| crystal | symmetry | system | theory | remark | result |
|---|---|---|---|---|---|
| zinc-blende Si₀.₅Ge₀.₅ | - | F-O pair (Fᵢ–Oᵢ), an ordered alloy, charge -1, Cs symmetry, local vibrational mode: the 2nd highest of 7 found about its light atoms | RPBE at r²SCAN's lattice | the defect has a further local mode, which wasn't calculated | ω_harm (64-site cell, 1 k-point) 520 cm⁻¹ |
| clean (2 × 1) Si(001) surface | - | band of the Si-H stretch of SiH bonded to three Si (one mode per cell) at the reacting site after the step SiH3CH3(g) → SiH2CH3* + H* (at neighbouring atoms of two dimers in one row (bare Si and bare Ge)), lateral cell size 2.4 nm² | rev-vdW-DF2 | the product may have lower forms | harmonic frequency ω 2062 cm⁻¹ |
| α-cristobalite SiO₂(101) surface with 4.9 single silanol groups per nm² | - | band of the O-H stretch of OH bonded to Si (2 modes per cell) at the reacting site before the step Hf-O-H* + HfCl4 → Hf-O-HfCl3* + HCl (earlier: HfCl4 binds at O-H and loses Cl as HCl, then H2O replaces the grafted group's Cl with OH, releasing HCl (three times)), lateral cell size 1.6 nm² | r²SCAN+rVV10 | such values missed their lab check in r2SCAN+rVV10 | intensity-weighted mean harmonic frequency 3784 cm⁻¹; anharmonic wavenumber estimated from a Morse potential 3595 cm⁻¹; vibrational wavenumber in the harmonic approximation with hydrogen exchanged for deuterium 2756 cm⁻¹ |
| β-Si₃N₄(0001) covered with NH₂ (6.0 nm⁻²) and NH (6.0 nm⁻²) | - | band of the C-H stretch of CH3 bonded to N (the higher in wavenumber of 2 such; 2 modes per cell) at the reacting site after the step N-H* + SiMe2(NMe2)2 → N-SiMe2(NMe2)* + HNMe2, lateral cell size 1.5 nm² | GGA-PBEsol | such values missed their lab check in r2SCAN+rVV10; the product may have lower forms | intensity-weighted mean harmonic frequency 2914 cm⁻¹ |
| m-hafnium(IV) oxide | - | Ti-O pair (Ti_Hf–Oᵢ), charge +2, C1 symmetry, local vibrational mode: the only one | PBEsol at r²SCAN's lattice | its lab check passed, but had no case like this; may lie within the host's longitudinal optical band | harmonic frequency ω 831 cm⁻¹ |
| H-covered Ge(001)-2×1 | - | band of the bend of H bonded to two Ge (mixed with the bend of GeH bonded to two Ge; the higher in wavenumber of 2 such; one mode per cell) at the reacting site after the step H* + H* → H2(g) (with both atoms from the first of two neighbouring top atoms that aren't dimerised (GeH-H and GeH-H); each site atom also has an outer H), 2.6 nm² cell | GGA-PBEsol | the product may have lower forms | harmonic frequency ω 687 cm⁻¹ |
| hydroxylated bixbyite-type In₂O₃(111) (3.4 bridging OH nm⁻²) | - | band of the Hf-O stretch of OH bonded to Hf and In (mixed with the In-O stretch of OH bonded to Hf and In; skeletal bend at In bonded to six O; one mode per cell) at the reacting site after the step O-H* + HfCl4 → O-HfCl3* + HCl, lateral cell size 1.8 nm² | rev-vdW-DF2 | such values missed their lab check in r2SCAN+rVV10; noisy force constants; the product may have lower forms | harmonic frequency ω 404 cm⁻¹ |
| 4H-SiC | P63mc | interstitial F next to interstitial O, 4H polytype, charge +1, Cs symmetry, local vibrational mode: the only one, mainly a stretch of C-O | HSE06 at r²SCAN's lattice | - | harmonic frequency ω 1220 cm⁻¹ |
| gaseous AsHBr2⁻ | - | doublet, anion of: dibromoarsine | ωB97X-D3(BJ) | - | harmonic wavenumber of normal mode 1 of 6 in order of increasing frequency 36 cm⁻¹; harmonic wavenumber of normal mode 2 of 6 in order of increasing frequency 94 cm⁻¹; harmonic wavenumber of normal mode 3 of 6 in order of increasing frequency 154 cm⁻¹; harmonic wavenumber of normal mode 4 of 6 in order of increasing frequency 157 cm⁻¹; harmonic wavenumber of normal mode 5 of 6 in order of increasing frequency 826 cm⁻¹; harmonic wavenumber of normal mode 6 of 6 in order of increasing frequency 2278 cm⁻¹ |
| OH-terminated α-Al₂O₃(0001) with 15.3 bridging OH nm⁻² | - | band of the O-H stretch of hydrogen-bonded OH bonded to two Al (one mode per cell) at the reacting site after the step O-H* + SiCl4 → O-SiCl3* + HCl, lateral cell size 1.4 nm² | GGA-PBEsol | such values missed their lab check in r2SCAN+rVV10; the product may have lower forms | harmonic frequency ω 3603 cm⁻¹ |
| gallium mononitride | - | B-F pair (B_Ga–F_N), charge +2, Cs symmetry, local vibrational mode: the highest of 9 | r²SCAN | - | harmonic frequency ω 934 cm⁻¹; harmonic local-mode frequency with boron-10 substituted for the defect's boron-11 atom 965 cm⁻¹ |